DFT results

Calculations on cubic Cr3Mo5 in Im-3m with r2SCAN yield a bulk modulus of 272 GPa.
Calculations on hexagonal UNiSb in P6_3/mmc with MACE-MPA-0 (machine-learned potential) yield a bulk modulus of 106 GPa.
Calculations on SnBrI in Pnma (on the lattice of SnClI) with r2SCAN+rVV10 yield a bulk modulus of 25 GPa.
With MACE-MPA-0 (machine-learned potential), we obtain for orthorhombic Sc3HfN4 in Cmmm a bulk modulus of 217 GPa.
With rVV10, we obtain for monoclinic As2TeSeBr2 in Pm a bulk modulus of 26 GPa.
With MACE-MPA-0 (machine-learned potential), we obtain for tetragonal YHfPt2 in P4/mmm a bulk modulus of 120 GPa.
With MACE-MPA-0 (machine-learned potential), we obtain for BaNdPt4 in F-43m a bulk modulus of 122 GPa.
Calculations on SrPtBr6 in R-3 (on the lattice of SrNiBr6) with HSE06 yield a bulk modulus of 29 GPa.
With PBEsol, we obtain for tetragonal ordered Mg0.4Cd0.6S in I-4m2 a bulk modulus of 60 GPa.
Calculations on hexagonal Zr3Ir2RhIn3 in P-62m with PET-MAD-S 1.6 (machine-learned potential) yield a bulk modulus of 142 GPa.
Calculations on Li2Ta2SeTe3 in P3m1 (at 4 GPa) with CHGNet 0.3.0 (machine-learned potential) yield a bulk modulus of 72 GPa.
With PBEsol, we obtain for orthorhombic LaWO4 in Cmmm a bulk modulus of 173 GPa.